{"compound": "hexagonal lanthana", "system": "point defect Sb_La, charge -1, spin 1/2, about Cs symmetry, nucleus: Sb with 3 O at 2.04 to 2.17 Å, part of the defect and with the most spin", "method": "HSE06", "remark": "this charge is never the stable one; the isotropic part lacks core polarization", "isotropic ¹²¹Sb hyperfine coupling a [MHz]": 230, "axial ¹²¹Sb hyperfine coupling b (A∥ = a + 2b) [MHz]": 399}
{"compound": "c-silicon", "system": "Te_Si-Sb_Si complex, charge 0, spin 1/2, about C3v symmetry, nucleus: Sb with 3 Si at 2.54 Å and 1 Te at 3.25 Å, part of the defect, 4.05 Å from the atom with the most spin", "method": "PBEsol on HSE06 geometries", "remark": "the cell is far too small for this state; rough, as it's sensitive to the k-mesh; the isotropic part lacks core polarization; in a test radical the isotropic part was over 25% off the all-electron value", "isotropic ¹²¹Sb hyperfine coupling a [MHz]": 6.73, "axial ¹²¹Sb hyperfine coupling b (A∥ = a + 2b) [MHz]": 1.27}
{"compound": "wurtzite aluminum nitride", "space_group": "P63mc", "system": "point defect Sb_N, charge +3, spin 3/2, about C3v symmetry, nucleus: Sb with 4 Al at 2.54 to 2.55 Å, part of the defect and with the most spin", "method": "DD-PBE0 on HSE06 geometries", "remark": "the ground state is unsure; the isotropic part lacks core polarization", "isotropic ¹²¹Sb hyperfine coupling a [MHz]": 33.1, "axial ¹²¹Sb hyperfine coupling b (A∥ = a + 2b) [MHz]": -8.68}